Formula  System  Theory  Remark  Reaction energy per molecule (from the uncoated surface and the gas, negative if favourable) [eV]  Work function of the uncoated surface [eV]
pristine Co(0001)  ordered monolayer of the carboxylic acid C13H10O2 (R-COOH → RCOO* + ½ H2, R = biphenyl-4-yl), coverage 3.81 molecules nm⁻², 2 per surface cell  r2SCAN+rVV10 on rev-vdW-DF2 geometries  not checked against measurements  -1.76  5.12